DFT results

Q: What does r2SCAN+rVV10 give for Nb substituting for Sn in rock-salt SnTe (Fm-3m) (1 in 16)?
A: The energy of substitution is 0.95 eV.

Task: estimate the MACE-MPA-0 (machine-learned potential) result for In substituting for Ga in CsGaS3 (P21/c) (1 in 8).
Answer: energy of substitution 0.63 eV

Q: What does SCAN+rVV10 give for As at the Ge position (9-fold site) in Co2NiGe2 (Pmma, orthorhombic) (1-in-12 replacement) (remark: doubtful: it includes the strain energy of another functional's geometry)?
A: The energy of substitution is 0.22 eV.

Q: What does HSE06 give for Zn at the As position (next to 4 Y and 2 Zr) in ZrY3As4 (Cmmm, orthorhombic) (1-in-16 replacement)?
A: The energy of substitution is 3.25 eV.

Task: estimate the HSE06 result for B at the Al position in β-TiAl2O5 (Cmcm, orthorhombic) (1-in-12 replacement).
Answer: energy of substitution 3.04 eV

Q: What does r2SCAN give for Ta at the Nb position (site 5 of 5) in ordered NbAs0.5P0.5 (C2, monoclinic) (1-in-16 replacement)?
A: The energy of substitution is 0.23 eV.

Task: estimate the r2SCAN result for Pd at the Cd position in stannite-type CdCu2SiTe4 (1-in-4 replacement).
Answer: energy of substitution 0.96 eV

Task: estimate the PBEsol result for Sb at the P position (next to 1 Nb and 5 Ta) in ordered Ta0.5Nb0.5P (Pc, monoclinic) (1-in-16 replacement).
Answer: energy of substitution 2.83 eV

Q: What does r2SCAN+D3(BJ)-ATM give for As substituting for Se (site 2 of 2) in a sheet of Mo2SSe2Te (1 in 12)?
A: The energy of substitution is 1.78 eV.

Q: What does HSE06 give for Bi at the As position (9-fold site) in Rh6CaAs4 (P-6m2, hexagonal) (1-in-12 replacement)?
A: The energy of substitution is 1.98 eV.

Task: estimate the HSE06 result for Zr substituting for Ti in Ti2Ga (I4/mmm) (1 in 18).
Answer: energy of substitution 0.29 eV

Q: What does PET-OMat-S (machine-learned potential) give for V substituting for Ti (next to 2 As and 10 Ti) in Ti3As (I-4) (1 in 24)?
A: The energy of substitution is 0.41 eV.

Q: What does r2SCAN+D3(BJ) give for Te at the Se position (site 2 of 2) in SnCdAg2SSe3 (Cm, monoclinic) (1-in-12 replacement)?
A: The energy of substitution is 0.42 eV.

Q: What does r2SCAN give for Ag substituting for Sb in Hf4Bi2SbP (P-3m1) (1 in 4) (remark: doubtful)?
A: The energy of substitution is 1.99 eV.

Task: estimate the r2SCAN+SOC result for W at the Zr position (14-fold site) in Zr5Si3 (Fmmm, orthorhombic) (1-in-20 replacement).
Answer: energy of substitution 0.55 eV

Task: estimate the PBEsol result for Te substituting for Se in Cu2HgGeS3Se (Cm) (1 in 4).
Answer: energy of substitution 0.53 eV

Task: estimate the mBEEF result for Sn at the In position in InNbTa (I4mm, tetragonal) (1-in-9 replacement) (remark: doubtful: it includes the strain energy of another functional's geometry).
Answer: energy of substitution -0.58 eV

Task: estimate the PET-MAD-S 1.6 (machine-learned potential) result for Mo substituting for Ta (site 2 of 7) in Ta15Nb (Cmmm) (1 in 45).
Answer: energy of substitution -0.39 eV

Task: estimate the r2SCAN result for As at the N position (next to 3 In, 2 Sc and 1 Y) in InScY2N4 (Pmm2, orthorhombic) (1-in-16 replacement).
Answer: energy of substitution 2.47 eV

Task: estimate the HSE06 result for Si at the As position (site 1 of 4) in ordered Ga0.875Al0.125As (Cmm2, orthorhombic) (1-in-16 replacement) (remark: doubtful).
Answer: energy of substitution 1.93 eV

Task: estimate the r2SCAN result for Bi substituting for Mg (site 2 of 2) in Mg3HgS4 (Pmn21) (1 in 12).
Answer: energy of substitution 4.22 eV

Q: What does r2SCAN give for Ta at the W position in W2ZnLa2Ba2O12 (R-3, rhombohedral) (1-in-4 replacement)?
A: The energy of substitution is 0.02 eV.

Q: What does r2SCAN+D3(BJ) give for Ru substituting for Ag in chalcopyrite AgAlSe2 (I-42d) (1 in 10) (remark: doubtful: it includes the strain energy of another functional's geometry)?
A: The energy of substitution is 2.24 eV.

Task: estimate the r2SCAN result for Ta at the Zr position in Zn3Zr3N (Fd-3m, cubic) (1-in-12 replacement).
Answer: energy of substitution 0.86 eV